r²SCAN gives AlCuMg [Imma, no. 74] (pressurized to 20 GPa) an electronic density of states near the Fermi level (within about 0.2 eV) of 0.182 states/eV per atom.
r²SCAN predicts that CaFe₂Si₂ [I4/mmm, no. 139] has an electronic density of states near the Fermi level (within about 0.2 eV) of 0.433 states/eV per atom, a spin polarization near EF of 41.24 % and a largest atomic spin magnetic moment of 2.269 μ_B.